formula & symmetry & system & method & γ_(110) for the most stable termination [J m⁻²] & Φ_(110) (most stable termination) [eV] \\
\hline
YCu4Al2 & I4/mmm, tetragonal & face: (1 1 0) & r2SCAN & 1.40 & 4.37 \\